Computed values

At the r²SCAN level, CrOsO4 (P21212) shows a largest atomic moment of 2.27 μB, a magnetisation of 0.00 T and a lead of parallel spins over the best other order of -103 meV per magnetic atom.
According to r²SCAN, tetragonal NbCu3O4 (No. 121) has a formation energy of -1.35 eV/atom.
At the r2SCAN+U level, trigonal W3CrFe3Ba3O18 (No. 143) shows a volume of 13.4 Å³/atom.
At the r²SCAN level, rhombohedral FeYbO3 (No. 161) shows a largest atomic moment of 3.73 μB and a magnetisation of 0.00 T. In the lab, FeYbO3 (Pnma) shows a saturation magnetisation of 0.0143 T (orthoferrite, weak net moment).
According to r2SCAN+U, SrMn(CO3)2 (P21/c) has a magnetic moment of 0.00 μB/atom.
At the r2SCAN+rVV10 level, orthorhombic Rb2NH2Cl (No. 31) shows a density of 3.22 g/cm³, an energy above competing phases of 6 meV/atom and a cohesive energy of 3.12 eV/atom.
According to r2SCAN+rVV10, monoclinic TiAl2AuS5 (No. 6) has a formation energy of -1.16 eV/atom.
At the r²SCAN level, monoclinic Mo2Zr2Si (No. 12) shows a density of 7.56 g/cm³, an energy above competing phases of 159 meV/atom, a cohesive energy of 5.83 eV/atom and a states at Fermi level of 0.71 per eV per atom.
According to r2SCAN+rVV10, monoclinic GeV2O7 (No. 15) has a magnetic moment of 0.00 μB/atom.
At the r²SCAN level, monoclinic CdTeO2F2 (No. 13) shows a density of 5.19 g/cm³ and a cohesive energy of 3.52 eV/atom.
According to HSE, orthorhombic Mn4CsAsS3 (No. 63) has a volume of 25.0 Å³/atom.
At the r²SCAN level, an orthorhombic Ti4N(2 0 1) slab (No. 65) shows a surface energy of 2.09 J/m2.
According to GGA-PBEsol, CrMn2SiC (Cmcm) has a magnetic moment of 0.00 μB/atom.
According to r²SCAN, triclinic Rh2ZnO5 (No. 2) has a magnetic moment of 0.00 μB/atom.
According to r²SCAN, Co2NbSi (Fm-3m) has a largest atomic moment of 1.41 μB, a magnetisation of 0.68 T, a size of the spin polarisation at Fermi level of 80 % and a lead of parallel spins over the best other order of 79 meV per magnetic atom.
According to r²SCAN, hexagonal Zn2MnHf (No. 194) (remark: the magnetic order is undecided) has a largest atomic moment of 3.98 μB and a lead of parallel spins over the best other order of -2 meV per magnetic atom.
At the HSE level, cubic ZrCa6Si4 (No. 215) shows a computed least direct gap of 1.44 eV.
At the r2SCAN+rVV10 level, MnZn2Ga2P4 (R3m) shows a density of 4.41 g/cm³, an energy above competing phases of 23 meV/atom and a cohesive energy of 3.42 eV/atom.
At the r²SCAN level, rhombohedral Mg5B4 (No. 166) shows a volume of 13.7 Å³/atom.
According to r²SCAN, orthorhombic AlMnTh (No. 74) has a largest atomic moment of 3.77 μB, a magnetisation of 0.00 T, a size of the spin polarisation at Fermi level of 0.00 % and a lead of parallel spins over the best other order of -73 meV per magnetic atom.
According to r²SCAN, monoclinic Be4SiN4 (No. 10) has a bulk modulus of 235 GPa.
At the r²SCAN level, tetragonal ZnHf2 (No. 139) shows a density of 11.98 g/cm³, a cohesive energy of 4.93 eV/atom and a states at Fermi level of 0.67 per eV per atom.
According to GGA-PBEsol, alpha-B6O has a bulk modulus of 233 GPa. When it is measured, the bulk modulus is 228 GPa.
According to r²SCAN, olivine MnPO4 has a largest atomic moment of 3.22 μB, a magnetisation of 0.00 T and a lead of parallel spins over the best other order of -19 meV per magnetic atom.
According to r²SCAN, trigonal TiAlN (No. 156) has a volume of 12.7 Å³/atom.
According to r²SCAN, hexagonal Cr3TiEuAs5 (No. 194) has a largest atomic moment of 6.70 μB, a magnetisation of 0.00 T, a size of the spin polarisation at Fermi level of 0.00 % and a lead of parallel spins over the best other order of -71 meV per magnetic atom.
At the r²SCAN level, trigonal Ta2ZnN4 (No. 164) shows a volume of 13.3 Å³/atom.
According to r²SCAN, trigonal Nb2Sr3CS4 (No. 149) has a volume of 21.7 Å³/atom.
At the HSE06, with r2SCAN's spin-orbit correction level, monoclinic BiMg4Li2SbTe2 (No. 8) (light: sun, lifetime: 1, gap: HSE06, bands: semilocal) shows a computed band gap in the cell of 1.51 eV.
At the r²SCAN level, triclinic SnCa3O4 (No. 2) shows a density of 4.14 g/cm³, an energy above competing phases of 99 meV/atom and a cohesive energy of 5.31 eV/atom.
At the HSEsol level, cubic InCsCl3 (No. 225) shows a formation energy of -1.59 eV/atom.
According to r2SCAN+rVV10, monoclinic AlInSe2S (No. 9) has a computed band gap of 1.61 eV.